First-principles data

r²SCAN+rVV10 predicts that Cs$_{4}$CuO$_{2}$ (space group C2/m, monoclinic) has an electrons per atom (filled shells, Cs 5p) of 5.9, a band centre from the Fermi level (filled shells, Cs 5p) of -10.37 eV, an electrons per atom (filled shells, Cu 3d) of 9.5, a band centre from the Fermi level (filled shells, Cu 3d) of -2.83 eV, an electrons per atom (filled shells, O 2p) of 5.3 and a band centre from the Fermi level (filled shells, O 2p) of -3.23 eV.
DFT (r2SCAN) predicts that Sr$_{3}$Al$_{2}$MoO$_{9}$ (space group P$\bar{3}$m1, trigonal) has a formation energy of -3.07 eV per atom.
DFT (r2SCAN) predicts that Pd2Cu (space group P63/mmc) has a formation energy of -0.01 eV per atom.
DFT (r2SCAN) predicts that Ti$_{5}$NbC$_{3}$ (space group C2/m, monoclinic) has a states at the Fermi level per eV per atom of its element (Ti 3d) of 0.80, a states at the Fermi level per eV per atom of its element (Nb 4d) of 0.55 and a states at the Fermi level per eV per atom of its element (C 2p) of 0.056.
DFT (r2SCAN) predicts that Mn$_{3}$RhPt$_{4}$ (space group Cmmm, orthorhombic) has a nearest neighbours (Mn–Pt) of 2.68 Å and a nearest neighbours (Mn–Rh) of 2.70 Å.
DFT (r2SCAN) predicts that TiFe$_{2}$Ni$_{9}$ (space group P4/mmm, tetragonal) has a colour CIELAB (L*) of 86, a colour CIELAB (a*) of 0.00, a colour CIELAB (b*) of 1 and a colour CIELAB (C*) of 2.
r²SCAN+U predicts that Ba2CrO4 (space group P21/m) has a nearest neighbours (Cr–O) of 1.76 Å and a nearest neighbours (Ba–O) of 2.64 Å.
DFT (r2SCAN) predicts that ScNb$_{3}$Mn$_{8}$ (space group Cm, monoclinic) has a volume of 15.1 Å³ per atom.